According to SevenNet-l3i5 (machine-learned potential), the (10-10) Pd5Sn surface in #155 (6.9 Å film) has an E_surf of 1.32 J m-2.